First-principles data

r2SCAN+rVV10 run on C₂H₄ adsorbed on Cl-terminated Ge(100)-(2×1) with one Cl per dimer atom, coverage 0.78 per nm², intact (remark: at best metastable, as a reacted form is lower in r2SCAN+rVV10) finished: surface deformation energy = 0.00 eV, adsorbate strain energy (distortion/interaction analysis) = 0.00 eV, adsorbate-slab interaction energy, excluding deformation energies = -0.17 eV, ΔEc,nl on adsorption (nonlocal dispersion term) = -0.10 eV, ΔZPE_ads = 0.02 eV, harmonic wavenumber of the highest-frequency adsorbate mode = 3223 cm^-1
HSE06 run on rutile GeO2 in P42/mnm, As on Ge's site next to Sb on Ge's site, in its lowest form at each charge (remark: the pair may not be bound; its two charges lie on unlike sites or axes; not checked against measurements) finished: ε(+2/0) − E_VBM at ΔV/V = -1.5% (hydrostatic) = 3.392 eV, ε(+2/0) − E_VBM at ΔV/V = +1.5% (hydrostatic) = 3.151 eV, (+2/0) charge transition level above the VBM at -2% biaxial strain in the (001) plane = 3.462 eV, (+2/0) charge transition level above the VBM at +2% biaxial strain in the (001) plane = 3.157 eV, defect level E(+2/0) − Ev, uniaxially stressed along [100] to -1% strain = 3.295 eV, defect level E(+2/0) − Ev, uniaxially stressed along [100] to +1% strain = 3.252 eV
transition-state theory with Eckart tunneling on ωB97M-V//ωB97X-D3(BJ) run on oxidative addition RhH(CO)₃(g) + Si₂H₆(g) → RhH(SiH₃)₂(CO)₃(g) (remark: this method missed its lab check on rates; may be far slower at low pressure) finished: log10 of the fraction of collisions leading to reaction at 100 °C (high-pressure limit) = -7.6, log10 of the fraction of collisions leading to reaction at 200 °C (high-pressure limit) = -7.1, log10 of the fraction of collisions leading to reaction at 300 °C (high-pressure limit) = -6.8, log10 of the fraction of collisions leading to reaction at 400 °C (high-pressure limit) = -6.5
r2SCAN on HSE06 geometries run on alpha-Al₂O₃, Coᵢ, charge +1, spin 1, about S6 symmetry, nucleus: Al with 6 O at 1.84 to 1.97 Å, 3.68 Å from the atom with the most spin, mean of 6 alike (remark: the isotropic part lacks core polarization) finished: a_iso(²⁷Al) = 2.38 MHz, b(²⁷Al) = (A∥ − A_iso)/2 = 0.50 MHz